DFT results

* the reaction CH3N* → CH2N* + H* on Si/Ti-terminated C54-TiSi2(131) (axes a < b < c): rev-vdW-DF2 (remark: not checked against measurements) reaction energy E_rxn, non-interacting separate adsorbates 0.34 eV
* hydrogen-free silicon oxycarbide glass with 9 atomic percent carbon (simulated as Si42C10O64), reaction Si-O + HCl → Si-Cl + H-O of one molecule with one Si-O bond, lowest identified by screening such bonds: r²SCAN on r²SCAN+rVV10 geometries (remark: the same calculation in r2SCAN+rVV10 missed its lab check on reaction energies; the glass is a bond-switching model) product-state energy with the free molecule plus empty glass as the zero of energy (negative = more stable) -0.79 eV
* CH2C(N)NH2* → CH2C(N)NH* + H* on Ni/Si-terminated NiSi(111): r²SCAN+rVV10//rev-vdW-DF2 (remark: not checked against measurements) reaction energy E_rxn, non-interacting separate adsorbates -0.51 eV
* fluorinated bixbyite Y2O3(111) surface with 3.1 bridging F/nm², etch step HF(g) → F (on 3 Y) + H (on 1 O) (HF splitting its H-F bond, starting over Y and O), computational cell spanning 1.94 nm² in the surface plane: r²SCAN+rVV10 (remark: not checked against measurements) reaction energy ΔEr (product relative to isolated reactants) -2.39 eV
* clean Ru(0001), reaction C2H5S* + H2 → EtSH + H* at a full inhibitor layer of ethanethiol (bound by EtSH → C2H5S* + ½ H2; 6.3 per nm²), cell footprint 1.57 nm²: optB88-vdW//r²SCAN+rVV10 (remark: r2SCAN+rVV10 missed its lab check on layers' densities and losses) final-state energy with products adsorbed, relative to reactants at infinite separation 0.46 eV, E(separated products) − E(separated reactants) 0.92 eV, desorption energy of the gaseous by-product 0.46 eV
* amorphous Al2O3 with 7.2 OH per 100 Å² of surface, reaction [C8H17S]* + Mo(CO)6 → [C8H17S]Mo(CO)5* + CO at a full inhibitor layer of 1-octanethiol (bound by OctSH + OH* → C8H17S* + H2O; 4.5 per nm²), less one molecule per cell,, cell footprint 1.11 nm²: HSE06-D3(BJ)//r²SCAN+rVV10 (remark: not checked against measurements; one patch of a glass that a learned potential made; the slab has a lower form) final-state energy with products adsorbed, relative to reactants at infinite separation 0.69 eV, E(separated products) − E(separated reactants) 0.84 eV
* clean Cu(111), reaction RuCp2 → C10H9Ru* + H* (by C-H scission; RuCp2 = bis(cyclopentadienyl)ruthenium) at a full inhibitor layer of butylphosphonic acid (bound by BuPO3H2 → PC4H10O3* + ½ H2; 5.4 per nm²), less one molecule per cell,, cell footprint 1.48 nm²: rev-vdW-DF2//r²SCAN+rVV10 (remark: not checked against measurements; the inhibitors move aside, over an unknown barrier; the reference layer relaxed to a lower form) final-state energy with products adsorbed, relative to reactants at infinite separation 3.10 eV
* CH3CC(ads) → CH2CC(ads) + H(ads) on Si-terminated TaSi2(10-12): optB88-vdW//rev-vdW-DF2 (remark: not checked against measurements) reaction energy E_rxn, non-interacting separate adsorbates 0.56 eV
* ligand detachment on Al-terminated Al3Ti(110) (Al(N(CH3)3) → Al + N(CH3)3, all species adsorbed): r²SCAN+rVV10//rev-vdW-DF2 (remark: this method puts whole depositions too far uphill) reaction energy E_rxn, non-interacting separate adsorbates -0.02 eV
* IrCl(CO)2* decomposition to IrCl(CO)* + CO* on an Si-terminated IrSi(011) slab with axes labelled so that b < a < c: rev-vdW-DF2 (remark: this method puts whole depositions too far uphill) reaction energy E_rxn, non-interacting separate adsorbates 0.07 eV
* protonation of adsorbed acac by NH3* to form Hacac* and NH2* on Pt(111), Hacac: acetylacetone (enol), acac: acetylacetonate: optB88-vdW//rev-vdW-DF2 (remark: not checked against measurements) reaction energy E_rxn, non-interacting separate adsorbates 0.31 eV
* Cl-terminated Ge(001)-(2×1), reaction Si (second layer) + Ge (top layer) → Si (top layer) + Ge (second layer) (direct exchange between the top two layers; the two bonded atoms swap places directly, with no adatom or vacancy to help), cell cross-section 2.56 nm² parallel to the surface: RPBE//r²SCAN+rVV10 (remark: not checked against measurements) reaction energy -0.33 eV
* MoI* + * → Mo* + I* on Mo(110), with * a surface site: rev-vdW-DF2 (remark: this method puts whole depositions too far uphill) reaction energy E_rxn, non-interacting separate adsorbates -0.11 eV
* reaction Mo(N(CH3)2)2(NH)* + H* → Mo(N(CH3)2)(NH)* + HN(CH3)2* on Mo/N-terminated β-Mo2N(001): rev-vdW-DF2 (remark: this method puts whole depositions too far uphill) reaction energy E_rxn, non-interacting separate adsorbates 0.08 eV
* silicon-rich a-SiN:H ([H] = 13 at.%, cell composition Si52N56H16), reaction Si-Si + H2O → Si-OH + H-Si of one molecule with one Si-Si bond, at one 2.37 Å bond picked for a low product, with the attacked Si bonded to 3 N and 1 Si, and the leaving Si to 3 N and 1 Si at angles of 98°, 98° and 117° to the bond: r²SCAN on r²SCAN+rVV10 geometries (remark: the same calculation in r2SCAN+rVV10 missed its lab check on reaction energies; the glass is a bond-switching model) product-state energy with the free molecule plus empty glass as the zero of energy (negative = more stable) -2.84 eV
* amorphous HfO2 with 6.7 OH per 100 Å² of surface, reaction [C4H4N]* + Hf(NMe2)4 → NMe2* + [C4H4N]Hf(NMe2)3 (Hf(NMe2)4 = tetrakis(dimethylamido)hafnium) at a full inhibitor layer of pyrrole (bound by pyrrole + OH* → C4H4N* + H2O; 3.3 per nm²), less one molecule per cell,, cell footprint 1.19 nm²: optB88-vdW//r²SCAN+rVV10 (remark: not checked against measurements; one patch of a glass that a learned potential made) final-state energy with products adsorbed, relative to reactants at infinite separation -0.89 eV, E(separated products) − E(separated reactants) -0.02 eV
* reaction Ir(cyclo[CCH2CH2CHCHCH2CH2CH])* → Ir* + cyclo[CCH2CH2CHCHCH2CH2CH]* on Ir(111) precovered with 3.9 O per nm², 1.03 nm² of surface per periodic cell: r²SCAN+rVV10//rev-vdW-DF2 (remark: this method puts whole depositions too far uphill) reaction energy E_rxn, non-interacting separate adsorbates 0.78 eV
* TaHI4(ads) → TaI4(ads) + H(ads) on Al-terminated Al3Ta(110): RPBE//rev-vdW-DF2 (remark: this method puts whole depositions too far uphill) reaction energy E_rxn, non-interacting separate adsorbates 0.14 eV
* the reaction SiH2I2* → SiH2I* + I* on Si-terminated NbSi2(10-12): rev-vdW-DF2 (remark: not checked against measurements; an adsorbate has partly split; a bond is so stretched that an adsorbate may be little more than its pieces) reaction energy E_rxn, non-interacting separate adsorbates -0.83 eV
* elementary step Rh(cyclo[C(CHCH3)CHCHCHCH])(ads) → Rh(ads) + cyclo[C(CHCH3)CHCHCHCH](ads) on the Rh(111) surface: optB88-vdW//rev-vdW-DF2 (remark: this method puts whole depositions too far uphill) reaction energy E_rxn, non-interacting separate adsorbates -0.06 eV
* a-Si3N4 slab terminated by NH2 (4.3 nm⁻²) and NH (4.3 nm⁻²), reaction [C5H7O2]* + MoCp2H2 → H* + [C5H7O2]MoH(C5H5)2 (MoCp2H2 = bis(cyclopentadienyl)dihydridomolybdenum) at a full inhibitor layer of acetylacetone (enol) (bound by Hacac + NH2* → C5H7O2* + NH3; 3.4 per nm²), less one molecule per cell,, cell footprint 1.16 nm²: rev-vdW-DF2//r²SCAN+rVV10 (remark: not checked against measurements; its edge-sharing tetrahedra may be unusually reactive; one patch of a glass that a learned potential made; the separated products may be too high; the slab has a lower form) E(separated products) − E(separated reactants) 1.35 eV
* amorphous LaAlO3, reaction La-O + HF → La-F + H-O of one molecule with one La-O bond, at one 2.22 Å bond picked for a low product, with the attacked La bonded to 6 O, and the leaving O to 3 La at angles of 118° and 127° to the bond: r²SCAN on r²SCAN+rVV10 geometries (remark: the same calculation in r2SCAN+rVV10 missed its lab check on reaction energies; a learned potential made the glass; other bonds change too; the search is unsure in glasses with a metal; the molecule falls apart with no barrier; the attacked bond doesn't fully break) product-state energy with the free molecule plus empty glass as the zero of energy (negative = more stable) -2.44 eV
* CHCCHCC* → CCCHCC* + H* on Al/Ni-terminated NiAl(110): RPBE//rev-vdW-DF2 (remark: not checked against measurements) reaction energy E_rxn, non-interacting separate adsorbates 0.36 eV
* amorphous silicon nitride with 20 at.% incorporated H (SiN:H, simulated as Si44N62H26), reaction Si-N + H2O → Si-OH + H-N of one molecule with one Si-N bond, lowest identified by screening such bonds: r²SCAN on r²SCAN+rVV10 geometries (remark: the same calculation in r2SCAN+rVV10 missed its lab check on reaction energies; the glass is a bond-switching model; includes a lasting rearrangement of the glass) product-state energy with the free molecule plus empty glass as the zero of energy (negative = more stable) -1.36 eV
* dissociation of adsorbed CH3NH2 into adsorbed CH3 and NH2 on the Si-terminated CoSi2(111) surface: RPBE//rev-vdW-DF2 (remark: not checked against measurements) reaction energy E_rxn, non-interacting separate adsorbates -0.52 eV
* reaction W(CH3NCH2)(N(CH3)2)* → W(N(CH3)2)* + CH3NCH2* on Si-terminated tetragonal WSi2(112): optB88-vdW//rev-vdW-DF2 (remark: this method puts whole depositions too far uphill; the surface itself rearranges) reaction energy E_rxn, non-interacting separate adsorbates 0.45 eV
* dissociation step cyclo[CH2CHCHCHCHCH]_ads → C6H6_ads + H_ads on the W(110) slab: rev-vdW-DF2 (remark: not checked against measurements) reaction energy E_rxn, non-interacting separate adsorbates -0.84 eV
* the reaction CCCC* → 2 C2* on Si-terminated NiSi2(111): RPBE//rev-vdW-DF2 (remark: not checked against measurements; the surface itself rearranges) reaction energy E_rxn, non-interacting separate adsorbates 0.26 eV
* Ti(NH2)I4* → Ti(NH2)I3* + I* on N/Ti-terminated TiN(100): optB88-vdW//rev-vdW-DF2 (remark: this method puts whole depositions too far uphill) reaction energy E_rxn, non-interacting separate adsorbates -1.11 eV
* the reaction CH2C* → CH2* + C* on Sc/Si-terminated ScSi(010) (axes c < a < b): RPBE//rev-vdW-DF2 (remark: not checked against measurements; the program warned about an electronic state) reaction energy E_rxn, non-interacting separate adsorbates 1.12 eV
* amorphous SiO2 with 4.1 OH per nm², reaction O-H* + Ru(EtCp)(dmpd) → O-Ru(EtCp)* + Hdmpd (Ru(EtCp)(dmpd) = (2,4-dimethylpentadienyl)(ethylcyclopentadienyl)ruthenium) at a full inhibitor layer of acetic acid (bound by AcOH + OH* → C2H3O2* + H2O; 3.4 per nm²), 1.45 nm² cell: r²SCAN+rVV10 (remark: not checked against measurements; one patch of a glass that a learned potential made; the slab has a lower form) final-state energy with products adsorbed, relative to reactants at infinite separation 0.66 eV, E(separated products) − E(separated reactants) 1.41 eV
* hydroxylated monoclinic ZrO2(-111), with 4.5 bridging OH per nm², reaction O-[C5H13O2Si]* + Hf(NMe2)4 → O-Hf(NMe2)3* + [C5H13O2Si]NMe2* (Hf(NMe2)4 = tetrakis(dimethylamido)hafnium) at a full inhibitor layer of trimethoxy(propyl)silane (bound by Si(nPr)(OMe)3 + H* → SiC5H13O2* + CH4O; 2.3 per nm²), less one molecule per cell,, 1.33 nm² cell: r²SCAN+rVV10 (remark: not checked against measurements) final-state energy with products adsorbed, relative to reactants at infinite separation -0.20 eV